DFT results

- bcc gold, substitutional Sn (Sn_Au), 1/54 substitution: r2SCAN substitution energy 0.17 eV
- K2ScRuO6 (Fm-3m), Lu substituting for Sc, 1 in 4: rev-vdW-DF2 (remark: doubtful: it includes the strain energy of another functional's geometry) substitution energy 0.12 eV
- Ga7AlP2Sb6 (Cm), Sn substituting for Ga (site 4 of 7), 1 in 21: PBEsol substitution energy 0.67 eV
- A15 AuNb3, Ca substitutional on Nb (Ca_Nb), 1/24 substitution: HSE06 substitution energy 1.31 eV